Computed values

In2O7Zn4 (space group P6_3/mmc, #194)
functional: r²SCAN + spin-orbit coupling
remark: The undoped crystal's own electrons and holes change the coefficient by 10 μV/K or more up to 10¹⁸ per cm³ at 900 K, and the second set's often at heavier doping and lower temperature too. Those values hang on the gap, and on giving electrons and holes the same relaxation time. r2SCAN usually makes a gap too narrow. HSE06 gives these bands a gap of 2.26 eV
undoped Seebeck coefficient (a, 600 K): -782 μV/K
undoped Seebeck coefficient (a, 900 K): -513 μV/K

CeIS (space group Pbca, #61), calculated at 300 K
functional: r²SCAN+rVV10
lattice thermal conductivity: 1.3 W/(m K)
isotopically pure lattice thermal conductivity: 1.3 W/(m K)
lattice thermal conductivity in 100 nm grains: 1.1 W/(m K)
lattice thermal diffusivity: 1.0 mm²/s
isochoric heat capacity: 1.28 MJ/(m³ K)
heat capacity weighted anharmonic linewidth percent of frequency: 2.2